Simulation summary

[rev-vdW-DF2] Al(CH3)I2 adsorbed on Al/Cu-terminated θ-CuAl2(101) (remark: this method missed its lab check on binding energies; some starts fell apart, so it may be short-lived): harmonic free energy of adsorption at 10 Pa (200 °C) = -0.33 eV, harmonic free energy of adsorption at 10 Pa (300 °C) = -0.06 eV, harmonic free energy of adsorption at 10 Pa (400 °C) = 0.21 eV
[rev-vdW-DF2] AlH2(iPr-amd) adsorbed on Al/Ni-terminated NiAl(110), iPr-amd: N,N'-diisopropylacetamidinate (remark: this method missed its lab check on binding energies): harmonic free energy of adsorption at 10 Pa (400 °C) = -0.33 eV
[r2SCAN+rVV10//rev-vdW-DF2] Al(hfac)I2 adsorbed on Al/Cu-terminated η2-CuAl(001) (axes b < c < a), hfac: hexafluoroacetylacetonate (remark: the same calculation in rev-vdW-DF2 missed its lab check on binding energies): harmonic free energy of adsorption at 10 Pa (200 °C) = -1.68 eV, harmonic free energy of adsorption at 10 Pa (300 °C) = -1.36 eV, harmonic free energy of adsorption at 10 Pa (400 °C) = -1.05 eV
[optB88-vdW//rev-vdW-DF2] AlH2Cp adsorbed on Al-terminated D023-ZrAl3(110) (remark: the same calculation in rev-vdW-DF2 missed its lab check on binding energies): harmonic free energy of adsorption at 10 Pa (200 °C) = -1.02 eV, harmonic free energy of adsorption at 10 Pa (300 °C) = -0.74 eV, harmonic free energy of adsorption at 10 Pa (400 °C) = -0.46 eV